LAK on r²SCAN geometries run on low-density a-InGaZnO4 model with ρ = 5.24 g·cm⁻³, O atom (bonded to 2 Ga and 1 Zn; 3.39 Å from the defect) at interstitial H (charge -1; as a hydroxyl; nearest metals Ga at 2.6 Å, In at 2.7 Å, In at 2.7 Å, In at 2.9 Å and Zn at 3.0 Å) (remark: such values missed their lab check; a learned potential made the glass; metals trap two of the electrons, and in HSE06 such forms are almost never as stable as charge +1; includes a lasting rearrangement of the glass) finished: ¹⁷O C_Q = 4.88 MHz